Task: estimate the r²SCAN on HSE06 geometries result for a hafnium–oxygen divacancy in hafnium zirconate (Pc, monoclinic) (polar orthorhombic phase, Hf and Zr in alternate (001) planes, charge -1, spin 1/2, on the O site with 2 Hf and 1 Zr at a mean 2.11 Å, about C1 symmetry, nucleus: Zr with 7 O at 2.04 to 2.29 Å, 2.1 Å from the atom with the most spin) (remark: this charge is never the stable one; the isotropic part lacks core polarization; in a test radical the isotropic part was over 25% off the all-electron value).
Answer: ⁹¹Zr anisotropic hyperfine coupling constant b (A∥ = a + 2b) -0.39 MHz

Task: estimate the PBEsol on HSE06 geometries result for an O interstitial paired with an O interstitial in monoclinic zirconium oxide (P21/c, monoclinic) (charge +1, spin 1/2, about C1 symmetry, nucleus: Zr with 8 O at 2.05 to 2.83 Å, 2.83 Å from the atom with the most spin) (remark: the isotropic part lacks core polarization).
Answer: ⁹¹Zr anisotropic hyperfine coupling constant b (A∥ = a + 2b) -3.12 MHz